compound & space group & system & method & remark & result \\
\hline
orthorhombic FeTiSi & Pnma & - & r2SCAN & - & spin-wave stiffness 534 meV Å²; exchange stiffness coefficient 11 pJ/m \\
Sr$_3$Sn$_2$O$_7$(100) [Cmcm] on a PdSe$_2$(001) [Pbca] substrate & - & - & r²SCAN+rVV10 with HSE06 band edges & this method missed its lab check & E$_c$(Sr$_3$Sn$_2$O$_7$) - E$_c$(PdSe$_2$) 1.96 eV \\
ScMg2Co & P4mm & - & r²SCAN + SOC & - & magnetic anisotropy constant K -0.13 MJ/m³; MCA energy -0.061 meV per magnetic atom \\
Bi$_2$Te$_3$/Sb$_2$Te$_3$ vdW heterojunction & - & - & r²SCAN+rVV10 with HSE06 band edges & unreliable, as it has next to no gap; this method failed a lab check: barrier for holes & E$_v$(Sb$_2$Te$_3$) - E$_v$(Bi$_2$Te$_3$) 0.386 eV \\
BaTi2O5 & Pnma & Nb on Ti's site, site 4c at 0.27 0.25 0.9, in the growth that favours it most & r²SCAN with HSE06 band edges & - & defect formation energy E^f for a mid-gap Fermi level -1.04 eV \\
1L-GaTe/Ag(100) interface & - & - & r²SCAN+rVV10 & - & change in vacuum level upon adsorption of the 2D material -0.266 eV \\
In0.4375Al0.5625P/AlP0.6875Sb0.3125 on In0.5625Al0.4375P(001) & - & - & HSE06 + SOC & the electron barrier from the first layer into the second and hole barrier from the first layer into the second missed their lab checks & E$_c$(AlP$_{0.6875}$Sb$_{0.3125}$) - E$_c$(In$_{0.4375}$Al$_{0.5625}$P) -0.100 eV \\
orthorhombic Co$_2$OF$_3$ & Imma & - & r²SCAN+U & - & hydrostatic bulk modulus 126 GPa \\
FrZn2F6 & P-31m & - & HSE06 & - & computed energy gap 0.44 eV \\
orthorhombic AuYb$_2$ & Pnma & 197Au Mössbauer spectroscopy & r2SCAN & - & quadrupole splitting (QS) at the Au site -0.91 mm/s; V$_{zz}$(Au) -8.36 ×10²¹ V/m²; asymmetry parameter η of the Au EFG tensor 0.39 \\
hexagonal MgS & P6$_3$mc & hole transport & HSE06 + SOC & - & (S²σ/τ)_max at T = 300 K 11 ×10¹⁰ W/(m K² s); (S²σ/τ)_max at T = 600 K 33 ×10¹⁰ W/(m K² s) \\
cubic IrLaSi & P2$_1$3 & - & r2SCAN & - & V$_{zz}$(La) 0.37 ×10²¹ V/m²; La quadrupolar coupling magnitude 1.87 MHz; highest nuclear quadrupole resonance frequency of lanthanum 0.400 MHz; V$_{zz}$(Ir) 37.4 ×10²¹ V/m²; asymmetry parameter η of the Ir EFG tensor 0.00 \\
hexagonal GaCr$_4$GeC$_2$ & P-6m2 & - & r²SCAN + SOC & - & magnetic anisotropy constant K -0.23 MJ/m³; MCA energy -0.034 meV per magnetic atom \\
CuIn3As2Te2 & P-4m2 & - & GW (G0W0 from HSE06) & - & computed minimum vertical gap between the valence and conduction bands 0.64 eV \\
orthorhombic La$_4$AsS$_2$ & Cmcm & - & r²SCAN+rVV10 & - & density of states at the Fermi level 0.52 per eV per atom; band-structure Sommerfeld coefficient γ$_{band}$ 8.68 mJ/(mol K²) \\
orthorhombic MnZrSb & Pnma & - & r2SCAN & - & asymptotic Curie temperature -116 K \\
R-3m GeSb2Te4(0001) on P3221 SiO2(10-10) & - & - & r²SCAN+rVV10 with HSE06 band edges & - & E$_v$(GeSb$_2$Te$_4$) - E$_v$(SiO$_2$) 4.53 eV; E$_c$(GeSb$_2$Te$_4$) - E$_c$(SiO$_2$) -3.21 eV \\
monoclinic ScHgCsI$_6$ & C2 & - & r²SCAN+rVV10 & - & V$_{zz}$(Hg) -27.5 ×10²¹ V/m²; asymmetry parameter η of the Hg EFG tensor 0.39 \\
NiPdPtCu & I-4m2 & - & r²SCAN + SOC & - & magnetic anisotropy constant K -2.86 MJ/m³; MCA energy -0.94 meV per magnetic atom \\
rhombohedral Al$_4$Pd$_2$IrLa & R-3m & - & r2SCAN & - & Ir quadrupolar coupling magnitude 29.1 MHz; highest nuclear quadrupole resonance frequency of iridium 14.6 MHz \\
tetragonal PtPd$_2$Fe & P4/mmm & - & r2SCAN & - & asymmetry parameter η of the Pd EFG tensor 0.19 \\
hexagonal Al$_2$AuAgO$_4$ & P-6m2 & - & r²SCAN + SOC & The undoped crystal's own electrons and holes change the coefficient by 10 μV/K or more up to 10¹⁸ per cm³ at 600 K and up to 10¹⁹ at 900 K, and the second set's often at heavier doping and lower temperature too. Those values hang on the gap, and on giving electrons and holes the same relaxation time. r2SCAN usually makes a gap too narrow. HSE06 gives these bands a gap of 1.36 eV & thermoelectric power of the undoped crystal at 300 K with density-of-states scattering -895 μV/K \\
monoclinic V$_2$HfNa$_3$S$_6$ & C2/m & - & r²SCAN + SOC & - & m$_L$(V) with the spin axis along [1 0.12 0.90] -0.032 μ_B; m$_L$(V) with the spin axis along [−0.19 1 −0.30] -0.026 μ_B \\
rhombohedral LaAlO3 & R-3c & N on O's site next to a vacancy of Al & r2SCAN & the host may rearrange around N_O–v_Al(+4) & (+4/+2) charge transition level above the VBM 0.65 eV \\